Computed values

bare (0001)-oriented ruthenium surface, surface Ru atom (bonded to 9 Ru, and to C of the adsorbate; 0.1 Å above the adsorbate-free surface's top heavy atom; one of 2 alike) beside intact adsorbed CH2, areal coverage of 0.99 per square nanometer by r2SCAN+rVV10 → shortest bond length Ru-Ru 2.60 Å, longest bond length Ru-Ru 2.84 Å, bond length Ru-C (to the adsorbate) 2.06 Å